4H-CdBr$_{2}$, atomically thin sheet, thickness 1 layer by HSE12s → calculated lowest direct bandgap 4.671 eV; vs experiment: bulk CdBr2 (R-3m): band gap = 4.5 eV